Simulation summary

GST124 (GeSb₂Te₄), two-dimensional crystal / PBEsol / theoretical band gap: 0.7 eV
KLaAsCl (space group R3m) / PBE0@PBE / theoretical band gap: 3.4 eV
trigonal AlB₂N₃ (space group P3m1) / rev-vdW-DF2 / theoretical band gap: 0.0 eV
orthorhombic ScCuOSe (space group Pmm2) / PBE0 (remark: doubtful: the step to a band edge, which was taken from another method's bands, may not hold here) / theoretical band gap: 1.8 eV
tetragonal Zr₃HfO₈ (space group P4/mmm), pressure: 6 GPa / GW (G₀W₀@PBE) / theoretical band gap: 4.9 eV
MgZnO2 (space group P3m1), +4.5% shear strain between [1-100] and [11-20] / GW (G₀W₀@PBE) / theoretical band gap: 3.3 eV; vs expt.: Mg0.5Zn0.5O (alloy): band gap = 4.5 eV (film)
P4S5 (space group P21/m), +3.6% shear strain between [100] and [010] / LAK / theoretical band gap: 2.7 eV
cubic Au₃Cu (space group Pm-3m), [001] axis strained uniaxially by +2% / r²SCAN+D4 / theoretical band gap: 0.0 eV; vs expt.: unstrained Au3Cu (ordered L1_2, Pm-3m): band gap = 0 eV (metallic, no gap)
ZrSnSe3Te, sheet, +1.5% biaxial strain in its plane / r²SCAN+rVV10+SOC / theoretical band gap: 0.0 eV
orthorhombic GeSi₃O₈ (space group Fmm2) / HSE06@PBE / theoretical band gap: 6.3 eV
In4Se3S (space group P-6m2) / PBE+D3(BJ) / theoretical band gap: 0.3 eV
trigonal Cd₂STe (space group P3m1) / LDA (VWN) / theoretical band gap: 0.0 eV